First-principles data

C14H12CoN2O10 (P-1) by r2SCAN+rVV10 => ΔEf -0.60 eV/atom